| Formula | Functional | Remark | Thermodynamic energy threshold E$_{thr}$ at 0 K [eV] |
|---|---|---|---|
| the gas-phase ion-pair formation e⁻ + SiMe3(OCH2CF3) → SiMe2(OCH2CF3)⁺ (rearranged) + CH3⁻ + e⁻ | B2GP-PLYP-D3(BJ)//ωB97X-D3(BJ) | not checked against measurements | 9.91 |
| dissociative electron ionisation of an isolated VOCl molecule giving neutral VO, Cl⁺ and 2 outgoing electrons | r2SCAN-D4//ωB97X-D3(BJ) | not checked against measurements | 17.30 |